Simulation summary

## Co3Ge4Mo4Ni (space group Pm, monoclinic)
PET-OMat-S (machine-learned potential) results
Hill shear modulus: 89.31 GPa
Young's modulus E in the Hill approximation: 234.6 GPa
highest Γ-point phonon frequency of the simulation cell: 308.4 cm⁻¹
energy of mixing ΔE_mix (reference states: MoCoGe and MoNiGe, both in space group Pnma): 0.717 meV atom⁻¹
Hill-averaged Poisson ratio: 0.313
polycrystalline longitudinal sound velocity: 5.935 km s⁻¹

## Hf6NO (space group P-31c, trigonal)
MACE-MPA-0 (machine-learned potential) results
Hill shear modulus: 68.90 GPa
Young's modulus E in the Hill approximation: 180.7 GPa
C11: 247.0 GPa
C12: 126.9 GPa
C13: 104.6 GPa
C33: 269.4 GPa

## Sr2LaSc3Sn2O12 (space group R3)
MACE-MPA-0 (machine-learned potential) results
Hill shear modulus: 66.53 GPa
Young's modulus E in the Hill approximation: 170.0 GPa
C11: 255.8 GPa
C12: 114.0 GPa
C13: 71.90 GPa
C33: 162.9 GPa

## TaW8Zr3 (space group P3m1, trigonal)
PET-OMat-S (machine-learned potential) results
Hill shear modulus: 73.10 GPa
Young's modulus E in the Hill approximation: 196.4 GPa
highest Γ-point phonon frequency of the simulation cell: 260.7 cm⁻¹
energy of mixing ΔE_mix (reference states: TaW2 and ZrW2, both in space group P63/mmc): -1.631 meV atom⁻¹
Hill-averaged Poisson ratio: 0.343
polycrystalline longitudinal sound velocity: 4.604 km s⁻¹